Calculated properties

## YRhPO(100) (P4/nmm), 5.9 Å thick film
GGA-PBEsol results
surface formation energy: 1.44 J/m^2

## Tl₂PtCl₅Br(100) (I4mm), 10.4 Å thick film
HSE results
surface formation energy: 0.07 J/m^2

## perovskite YVO₃(001) (Pnma), 10.4 Å thick film
PET-OMat-S (machine-learned potential) results
surface formation energy: 1.39 J/m^2

## HgBiAs (P3m1), (11-20) surface, 6.1 Å film
r²SCAN results
surface formation energy: 0.30 J/m^2

## wurtzite CdSe(101̄0), 3.7 Å thick film
PET-OMat-S+D3(BJ) (machine-learned potential) results
surface formation energy: 0.37 J/m^2

## Y₂Pt₆P(0001) (R3̄m), 5.7 Å thick film
GGA-PBEsol results
surface formation energy: 1.20 J/m^2

## Ti₂Ge(101) (I4/mcm), 7.8 Å thick film
SCAN+rVV10 results
remark: doubtful: it includes the strain energy of another functional's geometry
surface formation energy: 2.23 J/m^2

## FeSb₂O₆(100) (P4₂/mnm), 9.4 Å thick film
r²SCAN results
surface formation energy: 1.28 J/m^2